Simulation summary

* La2MgSiO6 (space group R-3, no. 148), (11-20)-oriented surface: r²SCAN (remark: may be polar) surface energy 2.6 J/m2
* Cs2Te2S (space group Pnma, no. 62): r²SCAN+rVV10 calculated band gap 1.2 eV
* Sn2WS2 (space group P-6m2): vdW-DF-cx density 7.43 g/cm³, states at Fermi level 0.319 per eV per atom
* Zr4P3Te2 (space group P-3m1, no. 164), spin-orbit: if heavy: the Boltzmann equation for a metal (on r²SCAN's electron-phonon coupling, with PBEsol's spin-orbit correction) phonon-limited resistivity at 300 K in r2SCAN, with any correction for spin-orbit coupling 81.11 μΩ cm, phonon-limited resistivity at 300 K along the best direction 55.86 μΩ cm, ratio of the highest to the lowest resistivity by direction 15.16, mean free path of electrons at 300 K in r2SCAN, with any correction for spin-orbit coupling 3.0 nm, Drude lifetime of the electrons at 300 K in r2SCAN, with any correction for spin-orbit coupling 5.1 fs, resistivity at 300 K of a square wire 8 nm wide in r2SCAN, with any correction for spin-orbit coupling 68.6 μΩ cm